{"formula": "tetragonal Fe₄CoAl", "sg": "P4/mmm, No. 123", "case": "neutral vacancy on the Fe sublattice (14-fold site), simulation box of 24 atoms", "xc": "r²SCAN+rVV10", "density of states within about 0.4 eV of the Fermi level [states/eV per atom]": 0.529, "spin polarisation near the Fermi level [%]": -40.75, "net spin moment of the cell [μB]": 45.38, "largest spin moment on one atom [μB]": 2.956}
{"formula": "Ti5Rh", "sg": "P4/mmm", "case": "V substituting for Ti (next to 1 Rh and 12 Ti), 1 in 20", "xc": "PET-OMat-S (machine-learned potential)", "substitution energy [eV]": 0.1}
{"formula": "monoclinic SrSn₂Te₃", "sg": "C2/m, No. 12", "case": "(010)-oriented surface, 13.7 Å thick", "xc": "DFT-PBEsol", "calculated smallest direct gap [eV]": 0.275}
{"formula": "monoclinic ordered InSe₀.₇₅S₀.₂₅", "sg": "Pm, No. 6", "xc": "HISS", "calculated band gap [eV]": 1.7}
{"formula": "monoclinic MoGaO₃", "sg": "C2/c, No. 15", "case": "(010)-oriented surface, 9.1 Å thick", "xc": "DFT-PBEsol", "remark": "not the ground state", "largest spin moment on one atom [μB]": 1.613}
{"formula": "ScRuGa5", "sg": "P4/mmm", "case": "neutral Ga-on-Sc antisite, 28-atom cell, from the pure elements", "xc": "DFT-HSE06", "remark": "doubtful: it includes the strain energy of another functional's geometry", "formation energy [eV]": 3.7}
{"formula": "tetragonal Zr₄TaN₄", "sg": "I4/m, No. 87", "case": "(001)-oriented surface, 4.6 Å thick", "xc": "HISS", "density of states within about 0.2 eV of the Fermi level [states/eV per atom]": 0.353}
{"formula": "monoclinic Sc₆O₄N", "sg": "C2, No. 5", "xc": "DFT-PBEsol", "bulk modulus [GPa]": 167}
{"formula": "Ag2Cu3", "sg": "I4/mmm", "xc": "DFT-PBEsol", "formation energy [eV/atom]": 0.1}
{"formula": "rhombohedral YSiO", "sg": "R3̄m, No. 166", "case": "(112̄0)-oriented surface, 7.5 Å thick", "xc": "HISS", "calculated smallest direct gap [eV]": 0.330}
{"formula": "tetragonal Ca₅Mg₄Y", "sg": "P4/mmm, No. 123", "case": "(110)-oriented surface, 8.2 Å thick", "xc": "DFT-HSE06", "calculated band gap [eV]": 0.0}
{"formula": "triclinic lithium triniobate", "sg": "P1, No. 1", "case": "neutral vacancy on the Nb sublattice (site 3 of 3), 36-atom supercell, referenced to the pure elements", "xc": "DFT-r2SCAN", "formation energy [eV]": 13.5}
{"formula": "AlB2-type tantalum diboride", "case": "Y dopant on a Ta site, doped with 12.5% yttrium", "xc": "DFT-r2SCAN", "lattice constant a [Å]": 3.106, "lattice constant c [Å]": 3.369, "mean distance from the doped site to its 12 nearest neighbours [Å]": 2.499, "change in volume per atom [%]": 2.963}
{"formula": "tetragonal Fe₂Pt₉Au", "sg": "P4/mmm, No. 123", "case": "Pd dopant on a Pt site (site 3 of 4), site fraction 1/36", "xc": "DFT-PBEsol", "density of states within about 0.4 eV of the Fermi level [states/eV per atom]": 0.948, "spin polarisation near the Fermi level [%]": -22.98, "net spin moment of the cell [μB]": 34.99, "largest spin moment on one atom [μB]": 3.266}
{"formula": "FeTa2S6", "sg": "C2/m", "xc": "rVV10", "remark": "without LO-TO splitting", "highest zone-center phonon [cm-1]": 384}
{"formula": "orthorhombic Ba₆Au₃Sb₂As", "sg": "Immm, No. 71", "xc": "DFT-PBEsol", "remark": "doubtful", "hole mass (harmonic mean over directions) [m_e]": 0.421}
{"formula": "tetragonal Ta₂Nb₂Ru", "sg": "I4/mmm, No. 139", "case": "Sc dopant on a Ta site, site fraction 1/10", "xc": "OFR2", "remark": "doubtful: it includes the strain energy of another functional's geometry", "substitution energy [eV]": 0.1}
{"formula": "Na6S2O9", "sg": "I4/mmm", "case": "N substituting for O (6-fold site), 1 in 18", "xc": "PBEsol+SOC", "net spin moment of the cell [μB]": 1, "largest spin moment on one atom [μB]": 0.571, "largest orbital moment on one atom, in size [μB]": 0.042}
{"formula": "Sc3PdO", "sg": "Cmcm", "case": "N substituting for O, 1 in 6", "xc": "GAM", "density of states within about 0.4 eV of the Fermi level [states/eV per atom]": 0.855}
{"formula": "tetragonal TiNi₄Al₅", "sg": "P4/mmm, No. 123", "xc": "DFT-PBEsol", "calculated band gap [eV]": 0.0}
{"formula": "rhombohedral Sr₂ScRuO₆", "sg": "R3̄, No. 148", "case": "neutral O self-interstitial, 30-atom supercell, referenced to the pure elements", "xc": "MACE-MPA-0 (machine-learned potential)", "remark": "not the ground state", "formation energy [eV]": 1.0}
{"formula": "monoclinic H₃GaNF₃", "sg": "C2, No. 5", "case": "P dopant on a N site, site fraction 1/6", "xc": "r²SCAN+SOC", "calculated widest gap near the Fermi level [eV]": 5.176, "calculated gap between filled and empty levels [eV]": 5.176}
{"formula": "Ir2AuZn4", "sg": "Cmmm", "case": "neutral Au vacancy, 28-atom cell", "xc": "DFT-r2SCAN", "density of states within about 0.4 eV of the Fermi level [states/eV per atom]": 0.299}
{"formula": "orthorhombic MgInBr₃", "sg": "Pnma, No. 62", "case": "(001)-oriented surface, 7.6 Å thick", "xc": "DFT-PBEsol", "ionization potential [eV]": 6.1}